Compound & System & Theory & Remark & Result \\
\hline
NH2/NH-terminated β-Si3N4(0001) (6.0 NH2/nm², 6.0 NH/nm²) & etch step (*N)2(*NH)SiF + HF(g) → (*N)2SiF2···*NH2 (HF adding across the Si-N back bond (to *NH); biaxially strained by -4%), A_cell = 1.38 nm² & r²SCAN+rVV10 & this method missed its lab check on barriers; a lower path may exist & ΔE‡ relative to the adsorbed reactants 1.71 eV \\
bare (11-20)-oriented 4H-SiC & etch step Cl2(g) → 2 Cl (each on 1 Si) (Cl2 breaking its Cl-Cl bond), 1.07 nm² slab cell & rev-vdW-DF2//r²SCAN+rVV10 & not checked against measurements; a spin crossing wasn't calculated; the path was followed in a higher electronic state; the saddle may be that of another motion & intrinsic barrier from the adsorbed state 0.00 eV; transition-state energy vs. reactants at infinite separation -0.71 eV \\
bare InAs(110) & reaction CBr4(g) → CBr3* + Br* (dissociative adsorption; CBr3 goes to the In atom and Br to the As atom) at two bonded surface atoms (bare In and bare As), in-plane supercell area 1.57 nm² & rev-vdW-DF2//r²SCAN+rVV10 & r2SCAN+rVV10 missed its lab check on barriers; other bonds change too; the saddle may be that of another motion & reaction barrier starting from an intermediate, E_act 0.63 eV; saddle-point energy relative to the separated reactants -0.22 eV; backward barrier from an intermediate 0.85 eV \\
amorphous SiO2 with a surface OH density of 4.1 nm⁻² & reaction O-H* + SiH3(NiPr2) → O-SiH2(NiPr2)* + H2 (first ligand exchange), A_cell = 1.45 nm² & HSE06-D3(BJ)//r²SCAN+rVV10 & r2SCAN+rVV10 missed its lab check on barriers; one patch of a glass that a learned potential made & barrier height ΔE‡ referenced to the adsorbed reactant state 1.65 eV \\
clean adatom-covered Si(111)-(2×2) surface & reaction H2S(g) → SH* + H* (dissociative adsorption; SH goes to the Si adatom and H to the Si rest atom) at an adatom and the nearest rest atom (bare Si and bare Si), in-plane supercell area 1.54 nm² & RPBE//r²SCAN+rVV10 & r2SCAN+rVV10 missed its lab check on barriers & forward reaction barrier from the adsorbed state 0.05 eV; saddle-point energy relative to the separated reactants -0.02 eV; barrier for the reverse reaction 1.84 eV \\
otherwise clean Si(001)-2×1 & reaction SiH2Cl* → SiH2* + Cl* (decomposition of an adsorbed fragment; the group's Cl moves to a surface Si atom that is three or more bonds from its site, and its Si atom bonds to a surface Si atom that is two bonds from its site) at the two atoms of one dimer (Si-SiH2Cl and Ge-Cl), 2.36 nm² cell & rev-vdW-DF2//r²SCAN+rVV10 & r2SCAN+rVV10 missed its lab check on barriers; a state with two lone dangling bonds may have a lower, spin-polarized form; the reference surface relaxed to a lower form & energy barrier 0.49 eV; barrier for the reverse reaction 0.75 eV \\
H-terminated Ge(001)-(2×1) & reaction GeH3SiH3(g) + H* → GeH3* + SiH4(g) (exchange with a surface group; the molecule's Ge atom gives one of its own H atoms to the leaving group, and takes the surface's) at a surface Ge atom, in-plane supercell area 2.56 nm² & HSE06-D3(BJ)//r²SCAN+rVV10 & not checked against measurements; the saddle covers only part of the step & forward reaction barrier from the adsorbed state 1.56 eV; saddle-point energy relative to the separated reactants 1.00 eV; activation energy of the reverse reaction starting from the adsorbed products 1.82 eV; Ea,overall incl. desorption (largest energy increase from any state to a later one) 1.56 eV \\
unmodified (-111) face of monoclinic-phase HfO2 & ligand transfer O* + SOF2 → O-SOF* + F*, which hands F to a top Hf atom (originally bonded to 6 O), 1.31 nm² slab cell & RPBE//r²SCAN+rVV10 & not checked against measurements & intrinsic barrier from the adsorbed state 0.04 eV; transition-state energy vs. reactants at infinite separation 0.18 eV; reverse activation barrier, Ea,rev 1.39 eV; overall barrier (largest rise from any state to a later one) 0.18 eV \\
bare InN(11-20) & reaction Sc (adatom) + In (top layer) → Sc (top layer) + In (adatom) (an adatom's exchange into the top layer), in-plane supercell area 1.40 nm² & rev-vdW-DF2//r²SCAN+rVV10 & not checked against measurements & activation barrier, largest rise from a minimum to a saddle 0.03 eV \\
otherwise adsorbate-free GaAs(110) surface & reaction PHC(CH3)3* → PH* + H* + CH2C(CH3)2(g) (β-hydride elimination; the group's β H atom goes to a surface As atom that is three or more bonds from its site) at two bonded surface atoms (Ga-PHC(CH3)3 and As-H), in-plane supercell area 1.35 nm² & RPBE//r²SCAN+rVV10 & not checked against measurements; a higher saddle may lie on the way & activation barrier, largest rise from a minimum to a saddle 2.56 eV; backward barrier from an intermediate 1.28 eV \\
bare InN(10-10) & reaction Zn(C2H5)2(g) → ZnC2H5* + C2H5* (dissociative adsorption; ZnC2H5 goes to the N atom and C2H5 to the In atom) at two bonded surface atoms (bare In and bare N), in-plane supercell area 1.61 nm² & r²SCAN+rVV10 & this method missed its lab check on barriers; no saddle was found & Ea from the start of the path 0.00 eV \\
hydroxylated (0001) surface of α-Al2O3 with a bridging OH density of 15.3 nm⁻² & reaction O-H* + Mn(EtCp)2 → O-Mn(EtCp)* + EtCpH (first ligand exchange), in-plane supercell area 1.37 nm² & RPBE//r²SCAN+rVV10 & r2SCAN+rVV10 missed its lab check on barriers; crowded by its periodic images & forward reaction barrier from the adsorbed state 0.92 eV; activation energy of the reverse reaction starting from the adsorbed products 1.52 eV; Ea,overall incl. desorption (largest energy increase from any state to a later one) 1.77 eV \\
hydroxylated m-ZrO2(-111), 2.3 terminal OH, 2.3 bridging OH and 2.3 H2O nm⁻² & etch step HF(g) → F (on 1 Zr) + H (on 1 O) (HF splitting its H-F bond, starting over Zr and O), A_cell = 1.33 nm² & r²SCAN+rVV10 & not checked against measurements & ΔE‡ relative to the adsorbed reactants 0.04 eV; relative TS energy (separated reactants = 0) -0.78 eV; reverse activation barrier 0.85 eV \\
glassy GeO2 & reaction Ge-O + HCl → Ge-Cl + H-O of one molecule with one Ge-O bond, bond with the minimum transition-state energy among those sampled & PBE0-D3(BJ) on r²SCAN+rVV10 geometries & barely checked against measurements; a learned potential made the glass; probably about 0.2 eV too low, to judge by coupled cluster on molecules; a higher saddle may lie on the way & activation barrier ΔE‡ referenced to the molecule's most stable precursor state at the bond 0.56 eV \\
bare β-Ga2O3(010) & reaction NH3 → NH2* + H* (dissociative adsorption), in-plane supercell area 1.37 nm² & r²SCAN+rVV10 & this method missed its lab check on barriers & forward reaction barrier from the adsorbed state 0.73 eV; saddle-point energy relative to the separated reactants -1.28 eV; barrier for the reverse reaction 1.27 eV \\
LaF3(0001) & ligand transfer F* + CF3COOH → CF3COO* + HF, which hands CF3COO to a top La atom (originally bonded to 9 F), 1.33 nm² cell & ωB97M-V//r²SCAN+rVV10 & r2SCAN+rVV10 missed its lab check on barriers; a lower path may exist; the barrier may be largely the molecule's release from another site; the saddle covers only part of the step; the saddle may be that of another motion & intrinsic barrier from the adsorbed state 0.52 eV; transition-state energy vs. reactants at infinite separation -0.57 eV; Ea,rev (from the adsorbed products) 0.41 eV; Ea,overall (largest rise from any state to a later one, incl. desorption) 0.76 eV \\